Computed values

formula, system, method, remark, "vertical ionization energy from occupied level 12 (counted from the HOMO, degenerate levels as one) [eV]", "vertical ionization energy from occupied level 13 (counted from the HOMO, degenerate levels as one) [eV]", "vertical ionization energy from occupied level 14 (counted from the HOMO, degenerate levels as one) [eV]"
gaseous SiMe2F2, name: difluorodimethylsilane, G0W0@ωB97X-D3(BJ)//ωB97X-D3(BJ), not checked against measurements, 23.0, 23.6, 37.1